Simulation summary

Crystal  Space group  System  Functional  Remark  Result  experiment
MgAl2HfO6  Imm2  -  PBE  -  computed width of the largest electronic gap close to E_F 3.871 eV; computed energy of the lowest unoccupied state relative to the highest occupied state 3.871 eV  -
zinc-blende ZnS  F-43m  S-site N (N(S)), 25% N  HSE06  -  computed width of the largest electronic gap close to E_F 2.497 eV; computed energy of the lowest unoccupied state relative to the highest occupied state 0.000 eV  undoped ZnS (sphalerite, F-43m): band gap = 3.6 eV (at Γ)
ilmenite-type ZnTiO3  -  Ti-site Sn (Sn(Ti)), 1 in 8  PBE0+D3(BJ)  -  computed width of the largest electronic gap close to E_F 5.593 eV; computed energy of the lowest unoccupied state relative to the highest occupied state 5.593 eV  undoped ZnTiO3 (R-3): band gap = 3.1 eV
ordered Mg0.2Zn0.8S0.2Se0.8  R3m  Zn-site Li (Li(Zn)) (site 2 of 4), 1 in 12  PBEsol  -  computed width of the largest electronic gap close to E_F 1.604 eV; computed energy of the lowest unoccupied state relative to the highest occupied state 0.000 eV  -
Zn6S5Se  Cm  -  HSE06  -  computed width of the largest electronic gap close to E_F 2.876 eV; computed energy of the lowest unoccupied state relative to the highest occupied state 2.876 eV  -
ordered GaTe0.25Se0.5S0.25  P3m1  S-site Br (Br(S)), 1 in 4  HSE03  doubtful  computed width of the largest electronic gap close to E_F 0.657 eV; net μ_spin per cell 0.000 Bohr magnetons; maximum local spin moment 0.000 Bohr magnetons  -
Pb3CdSe2Te2  R-3m  neutral antisite Se on the Pb sublattice (Se(Pb)) (next to 6 Se), 32-atom cell  PBEsol  -  computed width of the largest electronic gap close to E_F 0.289 eV; computed energy of the lowest unoccupied state relative to the highest occupied state 0.289 eV  -
HfSiO4  Pmn2_1  -  HSE06@PBE  -  computed width of the largest electronic gap close to E_F 4.886 eV; computed energy of the lowest unoccupied state relative to the highest occupied state 4.886 eV  HfSiO4 (amorphous): band gap = 6.0 eV